Simulation summary

| Compound | Case | Functional | Remark | Result |
|---|---|---|---|---|
| O-site N with added H close to the a-SiO2/a-InGaZnO4 interface | 3.0 Å from interface 1 on the amorphous InGaZnO4 side | HSE | one site in one model; includes a wider rearrangement of the stack; an unsure charge correction; the passivant doesn't stay bonded at the defect; not checked against measurements | binding energy (positive if bound) relative to a free H atom (charge +5 before and after) 2.97 eV; binding energy (positive if bound) relative to a free H atom (Fermi level at the VBM of amorphous InGaZnO4) 5.69 eV; binding energy (positive if bound) relative to a free H atom (Fermi level at mid-gap of amorphous InGaZnO4) 4.38 eV |
| N vacancy plus H close to the interface between HfO2 and the (0001) face of GaN | HfO2/GaN interface 1, gallium-polar (0001) orientation of the GaN, 1.5 Å into the GaN | HISS | one site in one model; includes a wider rearrangement of the stack; its depth differs with its charge; not checked against measurements | binding energy (positive if bound) relative to a free H atom (charge 0 before and after) 2.87 eV; binding energy (positive if bound) relative to a free H atom (charge -1 before and after) 2.02 eV; binding energy (positive if bound) relative to a free H atom (charge -2 before and after) 2.66 eV |
| an O vacancy with added H near the interface of amorphous Al2O3 on SnO(001) | 2.7 Å into the SnO from interface 1 | HISS | one site in one model; not checked against measurements | binding energy (positive if bound) relative to a free H atom (charge 0 before and after) 1.84 eV |
| Fe on Ga's site with added H near the interface of Si3N4 on the polar faces of GaN | Si3N4/GaN interface 1, gallium-polar (0001) orientation of the GaN, 3.2 Å into the GaN | HISS | one site in one model; not checked against measurements | binding energy (positive if bound) relative to a free H atom (Fermi level at the VBM of GaN) 4.08 eV |